When the cesium manganese indium chloride CsMn<sub>2</sub>InCl<sub>6</sub> (space group C2/c) is calculated with r2SCAN+U+rVV10, the net spin moment is 0.0 μB per atom.

When the silver fluoride Ag<sub>2</sub>F<sub>3</sub> (space group C2/c) is calculated with r2SCAN shifted to the HSE06 gap, the refractive index along the b axis at 589 nm is 2.33, the refractive index at 589 nm at 23° to the c axis is 2.56 and the n(589 nm) at 56° from the a axis is 3.26.

When C<sub>24</sub>H<sub>30</sub>Fe<sub>4</sub>O<sub>14</sub> (space group P-1) is calculated with r2SCAN+rVV10, the E<sub>hull</sub> is 104 meV per atom, the E<sub>coh</sub> is 4.93 eV/atom and the ρ<sub>calc</sub> is 1.98 g cm⁻³.

We ran r2SCAN meta-GGA on intermetallic MgAg<sub>6</sub>Sn<sub>2</sub> (space group P4<sub>2</sub>/mnm) and found that its bare plasma frequency ω<sub>pl</sub> is 5.53 eV, its v<sub>F</sub>,rms is 9.01 ×10⁵ m/s, its ρ<sub>0</sub> × λ is 15.0 ×10⁻¹⁶ Ω m², its ω<sub>p</sub>,min is 5.44 eV, its largest principal plasma frequency is 5.70 eV and its ρλ product along the best axis is 14.6 ×10⁻¹⁶ Ω m².